Computed values

tetragonal Be6P2SSi in P-4m2 by r²SCAN+rVV10 → incompressibility 97 GPa
rhombohedral Co4Ga in R-3m by r²SCAN → incompressibility 180 GPa